Simulation summary

## Co$_{2}$Fe$_{3}$Pt [P-3m1], (10-10) surface plane, 7.0 Å thin film
HSE06 hybrid DFT results
work function φ: 4.1 eV

## MgIn3Sn2, (010) film, about 14 Å thick (on the ordered crystal's own axes), with Ga for the outermost Sn
DFT-LDA results
work function φ: 4.3 eV

## MgPd$_{8}$ [I4/mmm], (110) surface plane, 11.7 Å thin film
HSE06 hybrid DFT results
work function φ: 5.1 eV

## GaMgSc [P6$_{3}$/mmc], (10-10) surface plane, 4.1 Å thin film
optB88-vdW results
work function φ: 3.5 eV

## Pd5SnSe2, Mn substituting for Pd (10-fold site) in a sheet, 1 in 20
r2SCAN meta-GGA results
remark: doubtful
work function φ: 4.9 eV

## ORuZr$_{3}$ [Cmcm], (110) surface plane, 6.3 Å thin film
HSE12 results
work function φ: 3.0 eV

## eta-AuSn$_{4}$ [Ccce], (010) surface plane, 11.8 Å thin film
vdW-DF-C09 results
work function φ: 4.0 eV

## MoTaTe$_{4}$, freestanding sheet
DFT (PBEsol) results
work function φ: 4.8 eV

## AsBaPt$_{2}$Sb [P2$_{1}$/m], (010) surface plane, 9.3 Å thin film
DFT (PBEsol) results
remark: doubtful: the cells may differ in a second way, such as a distortion that only some of them made, so their differences needn't come from the stated change
work function φ: 3.8 eV

## InScYZn [F-43m], (110) surface plane, 7.5 Å thin film
DFT (PBEsol) results
work function φ: 3.8 eV

## Pd2Ge3 [Pnma], (100) surface, 8.4 Å film
HSE06 hybrid DFT results
work function φ: 4.8 eV

## CaRhSi [P4/nmm], (100) surface plane, 4.1 Å thin film
rev-vdW-DF2 results
work function φ: 3.3 eV